With GGA-PBE, we obtain for trigonal Mo4SeTe7 [No. 156] a calculated band gap of 0.5 eV. Calculations on rhombohedral Al10CuTa [No. 148] (-1% [0001] uniaxial strain) with GGA-PBEsol yield a calculated band gap of 0.0 eV.